Calculated properties

O vacancy with added H near the interface of SiO2 on the polar faces of 4H-SiC (model 3), 0.8 Å inside the amorphous SiO₂ layer from interface 1, which it forms with the Si face ((0001)) of 4H-SiC by HSE06 (remark: one site in one model; not checked against measurements) -> passivation reaction energy referenced to H₂ molecules, with the Fermi level at midgap of 4H-SiC (negative = exothermic) 0.66 eV
V_N–H pair near the Si₃N₄/Al₀.₂₅Ga₀.₇₅N heterointerface on the polar faces, 1.4 Å inside the a-Si₃N₄ layer, measured from interface 2 with the N-face (0001̄) of Al₀.₂₅Ga₀.₇₅N by HISS (remark: one site in one model; the passivant doesn't stay bonded at the defect; its depth differs with its charge; not checked against measurements) -> passivation reaction energy Er (products minus reactants) using H₂ molecules as the reference, with the Fermi level halfway between the Al₀.₂₅Ga₀.₇₅N band edges -1.96 eV
regular Si–Si bond with a single additional H atom, near the SiO₂/Si-strained Si₀.₅Ge₀.₅(001) interface, d_int = 1.6 Å (in Si₀.₅Ge₀.₅, from interface #1) by HISS (remark: one site in one model; not checked against measurements) -> passivation reaction energy Er (products minus reactants) using H₂ molecules as the reference, with the Fermi level halfway between the Si₀.₅Ge₀.₅ band edges 1.27 eV